Simulation summary

We ran r2SCAN with semicore states on an O atom (bonded to 1 Ga and 3 Zn at 1.90 to 2.22 Å) in a-Ga-Zn-O (cation ratio Ga:Zn = 1:1) (defect-free, melt-quenched sample 6) (remark: such values missed their lab check; a learned potential made the glass) and found that its NQCC C_Q for ¹⁷O is -2.22 MHz.
When W on Hf's site next to interstitial H in HfZrO4 (Pc) (net spin 1 μB at charge +2 and 2 μB at charge +1, in a metastable form at charge +2) is calculated with HSE06 (remark: the pair isn't bound at some charges; such barriers missed their lab check, and real ones can be far lower), the classical electron trapping barrier from configuration-coordinate potential energy curves, defect charge +2 before capture is 0.87 eV and the Marcus barrier for conduction-band electron capture by the +2 charge state is 0.79 eV.
We ran harmonic transition-state theory on r2SCAN+rVV10//rev-vdW-DF2 on the reaction MoH2(EtCp)2* → MoH(EtCp)2* + H* on Mo(110) precovered with 1.7 (EtCp) per nm² (1.75 nm² surface supercell) (remark: the same calculation in rev-vdW-DF2 missed its lab check on clean surfaces' barriers; may be too fast, as any rise to the separated fragments isn't counted) and found that its log10(reaction probability per collision from the gas) at 300 °C, site blocking by the layer ignored is 0.0.
When a Ga atom (bonded to 4 O; 3.40 Å from the defect) at an O vacancy holding one H (charge -1; as H on metal; the missing O was bonded to 1 In, 1 Ga and 2 Zn; nearest metals Zn at 1.3 Å, Ga at 1.9 Å, Zn at 1.9 Å, In at 2.6 Å and Ga at 3.2 Å) in amorphous InGaZnO$_4$ quenched at 3 K/ps is calculated with HSE06 on r2SCAN geometries (remark: such values missed their lab check; a learned potential made the glass; it may ionize in a larger cell; metals trap two of the electrons, and in HSE06 such forms are almost never as stable as charge +1), the C_Q(⁷¹Ga) is 11.1 MHz.
When polar Pca2₁ Hf$_{0.5}$Zr$_{0.5}$O$_2$ with cation-site Y and anion-site Cl fractions of 6.25% and 3.12% respectively (no applied stress, random alloy modelled by one Hf$_{15}$Zr$_{15}$Y$_2$O$_{62}$Cl$_2$ SQS, single-domain, axis convention: 1 the longest axis, 3 parallel to P on the fluorite-referenced branch) is calculated with LDA (remark: not checked against measurements), the d$_{33}$ is -3.6 pm/V, the d$_{31}$ is -0.9 pm/V, the d$_{32}$ is -2.7 pm/V, the d$_{15}$ is -1.7 pm/V, the d$_{24}$ is 7.4 pm/V and the thin-film piezoelectric coefficient d33,f along c, substrate-clamped is -4.85 pm/V.
We ran HSE06 ΔSCF on r2SCAN+rVV10 geometries on an O atom (in C4H9O; bonded to C, and to Zr of the surface; accepting an H bond from O) of reacted tBuOH (split into C4H9O (on Zr) and H (on O)) on bare monoclinic-phase ZrO$_2$ ($\bar{1}$11) substrate (surface coverage 0.75 nm⁻²) (remark: not checked against measurements; other products may be lower) and found that its core-level O 1s binding-energy shift (relative to O bonded to H and C in gaseous tBuOH) is -2.63 eV.
We ran harmonic transition-state theory on RPBE//rev-vdW-DF2 on the reaction AlH(Cp)* → Al(Cp)* + H* on Al-terminated Ni2Al3(10-11) and found that its log10 k$_{fwd}$ (s⁻¹) at 200 °C is 13.0, its log10 k$_{fwd}$ (s⁻¹) at 300 °C is 13.1, its log10 k$_{fwd}$ (s⁻¹) at 400 °C is 13.1 and its common logarithm of the rate constant of the back reaction in s⁻¹ per site, at 300 °C and unit coverages is 6.4.
When the second transition state in the aqueous cleavage of the Si-C bond of SiF3-CH2CH2SiH3 (a cluster model of SiC or SiCO) by HF2⁻ (3 further explicit waters, etchant at 1 mol/L, associative path; at this point: Si-F forms and H transfer) is calculated with ωB97M-V/SMD//B3LYP-D4, the Si-C Wiberg bond order (bond to the leaving group) is 0.71, the IAO atomic charge at the Si centre is 1.91 e, the leaving C atom charge (IAO) is -0.73 e and the Si-F WBO (bond being formed) is 0.21.
When a (10$\bar{1}$0) slab in vacuum with 6 cation layers cleaved from bulk wurtzite GaN (space group P6_3mc) (p(2×1), clean surfaces, 1 Y on Ga sites per 33 Å², dopants in the top cation layer) is calculated with r2SCAN on r2SCAN+rVV10 geometries (remark: the same calculation in r2SCAN+rVV10 missed its lab check), the segregation energy ΔE$_{seg}$ (zero for Y at the film centre, negative = more stable) is -1.213 eV per Y.
When the gas-phase dissociative ionization e⁻ + SbCl3(NHMe2) → SbCl2(NHMe2)⁺ + Cl + 2 e⁻ is calculated with PBE0-D3(BJ)//ωB97X-D3(BJ) (remark: not checked against measurements), the 0 K thermochemical limit for the reaction is 9.59 eV.
We ran HSE06 + one-dimensional multiphonon theory on a sulfur–hydrogen defect pair (S$_\text{O}$–H$_\text{i}$) in monoclinic hafnium oxide (O site with 3 Hf ligands, mean bond length 2.08 Å, net spin moment 0 μB when the charge is +1 and 1 μB when it is 0) (remark: one charge is never the lowest (negative U); from an extrapolated curve; near or past the s-wave limit, so it only shows fast capture; such values missed their lab check badly, and real capture can be far faster) and found that its direct MPE electron capture cross section at 300 K (initial charge +1) is 1.7e-13 cm², its direct MPE electron capture cross section at 150 K (initial charge +1) is 2.2e-13 cm², its direct MPE electron capture cross section at 450 K (initial charge +1) is 1.5e-13 cm², its electron capture coefficient C$_n$ at 300 K by direct multiphonon capture, initial charge state +1 is 1.6e-06 cm³/s and its thermal activation energy of σ$_n$ near 300 K, electron capture at q = +1 is -0.01 eV.
When Mg on Al's site next to Mg on Al's site in α-Al2O3 (R-3c) (charge -1, spin 1/2, about C1 symmetry, nucleus: O with 4 Al at 1.85 to 1.99 Å, 2.62 Å from the atom with the most spin) is calculated with r2SCAN on HSE06 geometries, the electric quadrupole interaction constant eQV_zz/h of O-17 is 2.08 MHz and the net unpaired spin inside the atomic Voronoi polyhedron is 0.026 electrons.
When one impact of a neutral 50 eV Ar atom on β-Si3N4(0001) with 6.0 OH and 6.0 NH per nm² (incident along the normal, aimed at a point 0.1 Å from the highest Si atom, on a line that passes 0.96 Å from O 1.2 Å above the top and 1.84 Å from H 1.1 Å above the top, slab at 0 K, depths below the host's highest atom, negative above it) is calculated with r2SCAN molecular dynamics (remark: one trajectory, not a mean), the kinetic energy of the impinging particle at a simulation time of 0.8 fs is 50.01 eV, the kinetic energy of the impinging particle at a simulation time of 5 fs is 49.85 eV, the kinetic energy of the impinging particle at a simulation time of 9.2 fs is 48.43 eV, the kinetic energy of the impinging particle at a simulation time of 13.4 fs is 41.52 eV, the kinetic energy of the impinging particle at a simulation time of 18.9 fs is 28.69 eV and the kinetic energy of the impinging particle at a simulation time of 25.7 fs is 11.26 eV.
When SiH3CH3 adsorbed on Ni/Si-terminated NiSi(111) precovered with 6.9 Cl per nm² (1.16 nm² cell) is calculated with RPBE//rev-vdW-DF2 (remark: the same calculation in rev-vdW-DF2 missed its lab check on clean surfaces), the adsorption energy (negative values indicate binding) is 0.53 eV.
When a Mo atom (in Cl2MoO; bonded to O and 2 Cl, and to 2 Si and 2 Ti of the surface) of reacted MoOCl4 (split into Cl2Mo (on Si and Ti), O (on Si and Ti) and 2 × Cl (on Ti)) on bare C54-TiSi2(001) (coverage 0.64 per nm²) is calculated with r2SCAN+rVV10 (remark: the thin slab distorts; the surface is metastable, as it has a lower form; other products may be lower), the Mo-O bond distance is 2.17 angstrom, the Mo-Cl bond length (min) is 2.41 angstrom, the maximum bond distance r$_{max}$(Mo–Cl) is 2.44 angstrom, the shortest adsorbate–surface Mo–Si distance is 2.34 angstrom, the maximum bond length r$_{max}$(Mo–Si_surf) is 2.41 angstrom and the shortest adsorbate–surface Mo–Ti distance is 2.74 angstrom.
When a fluorine–gallium defect pair (F$_\text{C}$–Ga$_\text{Si}$) in 4H-silicon carbide (P6$_3$mc, no. 186) (4H polytype, charge +1, spin 1/2, on the hexagonal site of Si and the quasi-cubic site of C, about C1 symmetry, nucleus: Si with 4 C at 1.88 to 1.89 Å, 2.91 Å from the atom with the most spin) is calculated with HSE06 (remark: this charge is never the stable one; the isotropic part lacks core polarization), the A$_{iso}$(²⁹Si) is -32.5 MHz and the anisotropic ²⁹Si hyperfine constant b (A∥ = a + 2b) is -2.07 MHz.
We ran r2SCAN ΔSCF on r2SCAN+rVV10 geometries on a C atom (in C9H15Pt; bonded to 3 H and Pt; 5.7 Å above the adsorbate-free surface's top heavy atom) of the adsorbed product of the step Pt(MeCp)Me3 → C9H15Pt* + H* (Pt(MeCp)Me3 dissociates at a C-H bond of the ring's methyl) on bare Pt(111) slab (surface coverage 0.94 nm⁻²) (remark: not checked against measurements; the program warned about the relaxation's electronic state; the product may have lower forms; a charge-transfer final state, so the main line may lie higher) and found that its C 1s binding energy plus the adsorbate-free surface's work function, minus the 1s binding energy of C bonded to 3 H and Pt in gas-phase Pt(MeCp)Me3 is 0.34 eV and its final-state (screening) part of the C 1s shift (relative to C bonded to 3 H and Pt in gaseous Pt(MeCp)Me3, after adding the adsorbate-free surface's work function) is -1.85 eV.
When (V_O + H) near the interface of amorphous SiO$_2$ with overlying monoclinic HfO$_2$(001) (1.5 Å inside the m-HfO$_2$ layer, measured from interface 1) is calculated with HISS (remark: one site in one model; a metastable level in HSE06; the same calculation in HSE06 missed its lab check), the ε(+1/0) − E$_{VBM}$ (monoclinic HfO$_2$) is 5.41 eV.
When a Zn atom (bonded to 3 O; to 4 O without the defect; 2.73 Å from the defect) at an O vacancy holding one H (charge +1; as H on metal; the missing O was bonded to 3 In and 1 Zn; nearest metals In at 2.3 Å, In at 2.4 Å, In at 2.4 Å, Zn at 2.7 Å and In at 2.9 Å) in a-In-Zn-O (cation ratio In:Zn = 2:1) is calculated with HSE06 on r2SCAN geometries (remark: such values missed their lab check; a learned potential made the glass; the structure isn't a minimum in HSE06; includes a lasting rearrangement of the glass), the electric quadrupole interaction constant C_Q(⁶⁷Zn) is 54.5 MHz.
When BaF2 (Fm-3m) (fluorite-type structure, in tension along [100], other stresses relaxed) is calculated with r²SCAN (remark: past the first instability in r2SCAN), the deformation energy ΔE at 17.5% strain in tension is 125.3 meV/atom, the deformation energy ΔE at 20% strain in tension is 164.5 meV/atom, the deformation energy ΔE at 22.5% strain in tension is 209.0 meV/atom, the deformation energy ΔE at 25% strain in tension is 258.9 meV/atom, the deformation energy ΔE at 27.5% strain in tension is 313.8 meV/atom and the deformation energy ΔE at 30% strain in tension is 373.7 meV/atom.
When (100) cleavage through a layer of substitutional Si on Cu sites in copper (Cu) (Fm$\bar{3}$m, no. 225) (Γ_Si = 3.92 nm⁻² (1 per 4 primitive 2D cells), cell charge q = 0, cleaved between atomic planes spaced by 1.79 Å) is calculated with RPBE on rescaled r2SCAN geometries (remark: not checked against measurements), the W$_{sep}$(with Si) − W$_{sep}$(pure) per Si atom for rigid cleavage is -0.12 eV, the critical stress σ$_c$ for rigid cleavage, estimated at the r²SCAN peak-stress opening is 18.1 GPa and the peak traction change Δσ$_{max}$/σ$_{max}$,0 relative to the pure crystal (estimated at the r²SCAN peak opening) is -0.9 %.
We ran DD-r2SCAN + one-dimensional multiphonon theory with HSE06 coupling on a silver substitutional on magnesium in magnesium oxide (MgO) (net magnetization 2 μB (q = +1), 1 μB (q = 0)) (remark: other routes probably dominate; depends on where the coupling is taken; such values missed their lab check badly, and real capture can be far faster) and found that its σ$_p$(T = 300 K) for direct multiphonon capture of a hole at a defect of charge 0 is 2.2e-22 cm².
When a single Pb adatom on Rh(110) is calculated with transition-state theory on PBEsol (remark: the same calculation in r2SCAN+rVV10 missed its lab check on barriers; the prefactor is assumed, and may be tenfold off), the atomic exchange rate per path, adatom with surface atom, at 25 °C is 2.3e-06 s⁻¹, the atomic exchange rate per path, adatom with surface atom, at 100 °C is 0.0083 s⁻¹, the atomic exchange rate per path, adatom with surface atom, at 250 °C is 93 s⁻¹ and the atomic exchange rate per path, adatom with surface atom, at 400 °C is 16000 s⁻¹.
When O penetration into W(110) (10.5 at./nm² of adsorbed O (6 per simulation cell), weakest-bound atom migrating from the shallower (≤ 2.15 Å) to the deeper (2.15–4.3 Å) subsurface region, most stable site in each, others as surface spectators) is calculated with RPBE on rescaled rev-vdW-DF2 geometries (remark: not checked against measurements; not the effective barrier, as the route passes a lower minimum that would trap the atom), the energy of the saddle point relative to the starting site, without zero-point energy is 1.52 eV.
We ran harmonic transition-state theory on RPBE//rev-vdW-DF2 on the dissociation of Ti(cyclo[CCHCHCHCH])Cl$_3$* into TiCl$_3$* and cyclo[CCHCHCHCH]* on Si/Ti-terminated Ti$_5$Si$_3$(0001) (remark: the program warned about an electronic state) and found that its common logarithm of the rate constant of the back reaction in s⁻¹ per site, at 300 °C and unit coverages is 4.0.
We ran B3LYP-D4/C-PCM on the cleavage of the Si–Si bond in the Si cluster model SiH(SiH$_3$)$_2$-SiH$_3$ by aqueous HF$_2$⁻ (1 M etchant, 6 more waters treated explicitly, associative channel) (remark: this method missed its lab check; rough, as its top isn't a saddle) and found that its Gibbs energy change at 25 °C on going from the structure at the foot of the ωB97M-V barrier to the one at its top is 147.2 kJ mol⁻¹.
We ran rev-vdW-DF2 on the Si$_3$H$_8$* → SiH$_3$SiH$_2$* + SiH$_3$* step on Si-terminated Mo$_3$Si(110) already holding 3.0 CO* per nm² (1.35 nm² surface supercell) (remark: this method missed its lab check on clean surfaces' barriers; it may split as it lands) and found that its activation energy from the adsorbed reactant is 0.47 eV.
When an O atom (bonded to 4 In and 1 Zn; 3.40 Å from the defect) at an O vacancy (charge 0; the missing O was bonded to 2 In, 1 Ga and 1 Zn; nearest metals Zn at 1.5 Å, Ga at 1.7 Å, In at 2.2 Å, In at 2.7 Å and In at 3.2 Å) in amorphous 3:2:1 indium-gallium-zinc oxide is calculated with r²SCAN (remark: such values missed their lab check; a learned potential made the glass), the NQCC C_Q for ¹⁷O is -1.58 MHz and the EFG asymmetry parameter η is 0.27.
We ran RPBE on diffusion of the W vacancy along the (112)[1-10] symmetric tilt grain boundary in C11b WSi2 (remark: not checked against measurements) and found that its migration activation energy E$_a$,m parallel to [1$\bar{1}$0] is 3.51 eV.
We ran G0W0@ωB97X-D3(BJ)//ωB97X-D3(BJ) on gaseous WF6(NHMe2) (name: (dimethylamine)hexafluorotungsten) (remark: not checked against measurements) and found that its E$_B$ of occupied level 25 (numbered from the HOMO, degenerate levels grouped) is 37.0 eV.
When interstitial Au in cubic La2O3 (Ia-3) is calculated with r2SCAN with HSE06 band edges (remark: a lower state may be missing; the carriers may be the host's own; such peaks were too low in GaN), the luminescence band maximum for radiative capture of an electron by the defect with charge +3 is 1.99 eV.
We ran HSE06 on r2SCAN geometries on an In atom (bonded to 5 O; 2.93 Å from the defect) at interstitial H (charge -1; as a hydroxyl; nearest metals Zn at 2.5 Å, Zn at 2.6 Å, Zn at 2.7 Å, In at 2.9 Å and Zn at 3.2 Å) in a-In-Zn-O (cation ratio In:Zn = 1:1) (remark: such values missed their lab check, which had only other elements; a learned potential made the glass; it may ionize in a larger cell; metals trap two of the electrons, and in HSE06 such forms are almost never as stable as charge +1) and found that its ¹¹⁵In NQCC (C_Q) is 317 MHz.